| crystal | symmetry | case | theory | remark | magnetic moment [μB/atom] |
|---|---|---|---|---|---|
| Fe4ZnGa | C2/m | (100) facet, 7.0 Å film | DFT (PBEsol) | doubtful: the cells may differ in a second way, such as a distortion that only some of them made, so their differences needn't come from the stated change | 0.43 |
| CuNb2O6 | P-1 | - | DFT (PBEsol) | not the ground state | 0.11 |
| ScTa2VRu4 | P4/mmm | - | DFT (PBEsol) | - | 0.12 |
| Mn2FeNi | I-4m2 | (100) surface, 7.0 Å film | DFT (PBEsol) | doubtful | 1.33 |
| TlMnCl3 | Pnma | (001) facet, 7.2 Å film | EV93 | - | 1.00 |
| TiVO4 | C2221 | (110) facet, 9.2 Å film | HSE06 hybrid DFT | - | 0.17 |
| ZnMoF6 | C2/m | two-dimensional crystal, 2 layers | rVV10 | - | 0.25 |
| CoCrAs2 | Pmn21 | (100) facet, 5.2 Å film | DFT (PBEsol) | - | 0.68 |
| Gd2Ge2O7 | C2/m | (110) surface, 11.1 Å film | HSEsol | - | 1.27 |
| CoPdNi3 | Cm | (010) facet, 3.8 Å film | DFT (PBEsol) | - | 0.94 |
| Fe5Co3Pd2 | P4/mmm | (101) facet, 10.8 Å film | HSE06 hybrid DFT | - | 2.21 |
| TiIrCoSi | F-43m | (110) facet, 4.2 Å film | DFT-LDA | not the ground state | 0.00 |